Computed values

PET-OMAD-S (machine-learned potential) predicts that Ga2Al3InN6 (P1) has a formation energy per atom of -0.9 eV/atom. Stillinger-Weber (force field) gives cadmium mercury zinc telluride (CdHgZn2Te4) (Aem2) (Cm site ordering, fraction of unlike pairs = 62%) a S-wave velocity of the polycrystalline material of 1.713 km/s and a θ_D from elastic constants of 182.0 K. r2SCAN+rVV10 predicts that Mo2NbSe2Te4 (P3m1) has a crystallographic density D_x of 6.969 g/cm³, an average nearest-neighbor distance of 2.683 angstrom, a unit-cell edge length a of 3.516 angstrom, a unit-cell edge length c of 21.21 angstrom and a Nb-site bond length averaged over the 6 nearest neighbours of 2.614 angstrom. DFT (PBEsol) gives Ga2SeSTe (Cc) (+4.5% shear strain between [010] and [001]) a hole eff. mass (directional harmonic avg.) of 0.409 mₑ, a median photon energy hν for optical transitions of 4.681 eV, an elastic strain energy of 3.356 meV atom⁻¹ and a shear stress component of 0.895 GPa.